According to r²SCAN, the tantalum niobium nitride TaNbN [Cm, #8] (remark: doubtful: the average over energy may be far from the value at the Fermi level itself, and can even change the other way) has a density of states within about 0.4 eV of the Fermi level of 0.356 states/eV per atom.
According to r2SCAN+D3(BJ)-ATM, F substituting for O (5-fold site) in Ti4O5 [I4/m] (1 in 20) has a density of states within about 0.4 eV of the Fermi level of 0.393 states/eV per atom.
According to GGA-PBE, a tungsten dopant on a hafnium site (W_Hf) in hafnium titanium nitride HfTiN2 [C2/m, #12] (doped with 25% tungsten) has a density of states within about 0.4 eV of the Fermi level of 0.369 states/eV per atom.
At the SCAN level, neutral phosphorus on the antimony site (P_Sb) in In3NPSb [P3m1, #156] (24-atom host supercell) shows a density of states within about 0.4 eV of the Fermi level of 0.172 states/eV per atom.
According to r²SCAN, InGa2P2Sb [P3m1, #156] has a density of states within about 0.4 eV of the Fermi level of 0.110 states/eV per atom.
At the GGA-PBEsol level, a neutral germanium vacancy defect (v_Ge) (next to 4 Ge) in Ge7C [P-43m, #215] (32-atom host supercell) shows a density of states within about 0.4 eV of the Fermi level of 0.276 states/eV per atom.
At the r²SCAN level, neutral germanium on the rhodium site (Ge_Rh) in B20 rhodium germanide (32-atom host supercell) shows a density of states within about 0.4 eV of the Fermi level of 0.358 states/eV per atom.
At the MS2 level, intermetallic Au4CoCuSn2 [I4mm, #107] shows a density of states within about 0.4 eV of the Fermi level of 0.508 states/eV per atom, a spin polarisation near the Fermi level of -43.97 % and a largest spin moment on one atom of 1.840 μB.
According to LDA, neutral germanium on the iridium site (Ge_Ir) in iridium palladium nickel germanide IrPd2NiGe2 [P-4m2, #115] (24-atom host supercell) (remark: doubtful: the average over energy may be far from the value at the Fermi level itself, and can even change the other way) has a density of states within about 0.4 eV of the Fermi level of 0.345 states/eV per atom.
According to r²SCAN, an aluminum dopant on a silicon site (Al_Si) (site 4 of 6) in hafnium zirconium titanium silicide HfZrTi2Si8 [C2, #5] (site fraction 1/24) has a density of states within about 0.4 eV of the Fermi level of 0.241 states/eV per atom.
At the LDA level, TiSnS3Te [P3m1, #156] (remark: doubtful) shows a density of states within about 0.4 eV of the Fermi level of 0.220 states/eV per atom.
According to PBE+D3(BJ), intermetallic KAu4Sn2 [I4/mcm, #140] has a density of states within about 0.4 eV of the Fermi level of 0.344 states/eV per atom.